DFT results

TiSi2O6 (space group C222), P2 order with 33% unlike pairs
functional: AM05+U
remark: doubtful: it includes the strain energy of another functional's geometry
energy relative to the C222 order with 67% unlike pairs: 16.91 meV/atom